Calculated properties

Crystal, Symmetry, Functional, Remark, Formation energy per atom [eV per atom]
InGa₅Te₃Se₃, Cm, LDA, doubtful: it includes the strain energy of another functional's geometry, -0.40